Calculated properties

crystal; space group; case; theory; remark; average ε_∞; directionally averaged long-wavelength refractive index; measured
trigonal Ga5InN6; No. 156; -; PBEsol; doubtful; 6.754; 2.599; -
orthorhombic GaTaO4; No. 65; -; AK13; -; 4.534; 2.129; -
hexagonal Fr6S2IBr; No. 187; -; r²SCAN; -; 3.139; 1.772; -
wurtzite CdS; No. 186; uniaxial strain ∥ [0001]: +2%; PBEsol; doubtful; 6.299; 2.510; "unstrained CdS (P63mc): refractive index 2.32; unstrained CdS (wurtzite, P63mc): electronic permittivity 5.2 (averaged)"
orthorhombic MoWN4; No. 25; -; r²SCAN; -; 14.00; 3.742; -
monoclinic Rb2TiCl2I4; No. 12; -; r²SCAN; doubtful; 4.460; 2.112; -
Ba2Se3; Cmc21; -; r²SCAN; -; 6.986; 2.643; -
triclinic AgTlSnCl3F3; No. 1; -; r²SCAN; -; 2.861; 1.691; -